## Ba2Pd3PtTl2In2 (Pm), (100) surface
RPBE results
adsorption energy of whole CO2 in RPBE: -0.72 eV